Simulation summary

| compound | space group | method | result |
|---|---|---|---|
| orthorhombic Na3Y(CO3)3 | No. 40 | r2SCAN shifted to the HSE06 gap | refractive index at long wavelengths 1.59; electronic permittivity 2.53; refractive index at 589 nm 1.61; birefringence at long wavelengths 0.061; birefringence at 589 nm 0.064; Abbe number 60 |
| monoclinic BaSn3S4 | No. 6 | r2SCAN+rVV10 | electrons per atom (filled shells, Ba 5p) 6.0; band centre from the valence band top (filled shells, Ba 5p) -12.92 eV; electrons per atom (filled shells, Sn 5s) 1.7; band centre from the valence band top (filled shells, Sn 5s) -5.95 eV; electrons per atom (filled shells, Sn 5p) 1.9; electrons per atom (filled shells, S 3p) 4.8 |
| orthorhombic Gd2Ru3Ge5 | No. 72 | r2SCAN meta-GGA | states at the Fermi level per eV per atom of its element (Gd 5d) 0.12; states at the Fermi level per eV per atom of its element (Gd 4f) 0.012; states at the Fermi level per eV per atom of its element (Ru 4d) 0.20; states at the Fermi level per eV per atom of its element (Ge 4s) 0.009; states at the Fermi level per eV per atom of its element (Ge 4p) 0.081 |
| monoclinic Cd2NiTeO6 | No. 14 | r2SCAN+U | electron density of states mass 0.25 m_e; effective density of conduction states at 300 K 3.1e+18 per cm³; distance to the next conduction band of its spin 1.38 eV; hole mass 3.0 m_e; hole density of states mass 3.9 m_e; effective density of valence states at 300 K 1.9e+20 per cm³ |
| tetragonal NbVSn4 | No. 140 | r2SCAN meta-GGA | nearest neighbours (Nb–V) 2.83 Å; nearest neighbours (V–Sn) 2.88 Å |
| tetragonal BaSnP2 | No. 122 | r2SCAN+rVV10 | field gradient Vzz (Ba) 8.40 ×10²¹ V/m²; field gradient's asymmetry (Ba) 0.00; quadrupole coupling size (Ba) 48.0 MHz; highest NQR line (Ba) 24.0 MHz; field gradient Vzz (Sn) 10.2 ×10²¹ V/m²; field gradient's asymmetry (Sn) 0.00 |
| tetragonal Ca2Cu3AgSb4 | No. 115 | r2SCAN meta-GGA | volume 22.4 Å³/atom |
| monoclinic ordered Sc3PSe1.5S0.5 | No. 12 | r2SCAN meta-GGA | electrons per atom (filled shells, S 3p) 4.8; band centre from the Fermi level (filled shells, S 3p) -5.63 eV |